DFT results

- rhombohedral AlBiO3 (space group R-3, rhombohedral), +1.2% biaxial strain in the (0001) plane: HSE06@PBE calculated smallest valence-to-conduction band gap at the same k-point 4.405 eV
- orthorhombic InI (indium(I) iodide) (space group Cmcm, orthorhombic): GLLB-SC calculated smallest valence-to-conduction band gap at the same k-point 2.192 eV
- monoclinic Sn2SSe3 (space group C2, monoclinic): HSE06@PBE calculated smallest valence-to-conduction band gap at the same k-point 2.035 eV
- cubic calcium titanate: PBE calculated smallest valence-to-conduction band gap at the same k-point 2.323 eV [measured: CaTiO3 (orthorhombic perovskite, Pnma): smallest direct gap = 3.5 eV (Gamma-Gamma, approximate)]